Computed values

At the PBEsol level, Cu4Zn2SnGeSe8 (C2) shows a ΔH<sub>f</sub> of -0.4 eV/atom.
According to HSE06+D3(BJ), Sb substituting for Pt (site 3 of 3) in TiPt3SSe7 (Cm) (1 in 6) has a calculated energy gap between occupied and unoccupied states of 0.000 eV.
According to EV93, CoNbPb (No. 216) has a calculated band gap E<sub>g</sub> of 1.0 eV.
According to r2SCAN, Ti replacing Ca (TiCa) in BiCaPd<sub>6</sub> (No. 123) (1 out of 4) (remark: doubtful) has an energy of substitution of -0.4 eV.
According to HSE06+D3(BJ), a neutral Ti vacancy defect (VTi) (site 2 of 2) in S<sub>8</sub>SnTi<sub>2</sub>Zr (No. 156) (pure-element reservoirs, 36-atom supercell) (remark: doubtful: it includes the strain energy of another functional's geometry) has a ΔE<sub>f</sub> of 5.4 eV.
At the PBEsol level, Ag<sub>2</sub>AuPt (No. 166) shows a lowest zone-centre optic mode frequency (negative when imaginary) of 39.00 1/cm.
At the SCAN+rVV10 level, ordered YAuSi<sub>0.5</sub>Ge<sub>0.5</sub> (No. 8) shows a ΔH<sub>f</sub> of -1.1 eV/atom.
According to PBEsol, a (010) slab of PdZn<sub>5</sub> (No. 65) (slab thickness = 11.5 Å) (remark: doubtful) has a density of states within about 0.2 eV of the Fermi energy of 0.265 states/eV per atom.
According to PBEsol, Zr replacing Ga (ZrGa) in zincblende GaN (1 out of 16) has a calculated largest gap near E<sub>F</sub> of 1.778 eV and a calculated energy gap between occupied and unoccupied states of 0.000 eV. When undoped GaN (zincblende, F-43m) is measured, the band gap is 3.3 eV (0 K).
At the PBEsol level, a (110) slab of Ca<sub>2</sub>InPd (No. 123) (slab thickness = 9.9 Å) shows a density of states within about 0.2 eV of the Fermi energy of 0.496 states/eV per atom.
According to HISS, a (11-20) slab of CdCl<sub>6</sub>CsTl (No. 149) (slab thickness = 10.2 Å) has a VBM depth below vacuum of 8.8 eV.
At the PBEsol level, ordered Ba<sub>0.5</sub>Sr<sub>0.5</sub>Mg<sub>6</sub>Zn<sub>4</sub> (No. 187) (remark: doubtful) shows a density of states within about 0.4 eV of the Fermi energy of 0.381 states/eV per atom.
According to r2SCAN, ordered In<sub>0.75</sub>Ga<sub>0.25</sub>P<sub>0.5</sub>Sb<sub>0.5</sub> (No. 156) has a ΔH<sub>f</sub> of -0.3 eV/atom.
At the r2SCAN level, CaInO2Cl (C2/m) shows a V/N of 18 Å^3/atom.
According to PBEsol, Au replacing Rh (AuRh) in Ir<sub>3</sub>RhY<sub>2</sub> (No. 166) (1 out of 4) has an energy of substitution of 0.4 eV.
According to r2SCAN, a (101) slab of In<sub>4</sub>Sn (No. 125) (slab thickness = 9.2 Å) has a calculated band gap E<sub>g</sub> of 0.0 eV.